Simulation summary

[HSE06] alpha-Al2O3 (space group R-3c), substitutional Hf on the Al site neighboring substitutional La on the Al site, charge +2, spin 1/2, about C1 symmetry, nucleus: Al with 6 O at 1.78 to 2.03 Å, 1.97 Å from the atom with the most spin (remark: the isotropic part lacks core polarization): smallest-magnitude principal component of A(²⁷Al) = -12.3 MHz, intermediate-magnitude principal value of the ²⁷Al hyperfine tensor = -13.8 MHz, principal ²⁷Al hyperfine coupling of largest magnitude = -14.6 MHz
[HSE06] AlN, substitutional B on the Al site neighboring a vacant Al site, charge -1, spin 1, about C1 symmetry, nucleus: Al with 4 N at 1.87 to 1.93 Å, 4.72 Å from the atom with the most spin (remark: the isotropic part lacks core polarization): smallest-magnitude principal component of A(²⁷Al) = -12.7 MHz, intermediate-magnitude principal value of the ²⁷Al hyperfine tensor = -14.0 MHz, principal ²⁷Al hyperfine coupling of largest magnitude = -14.2 MHz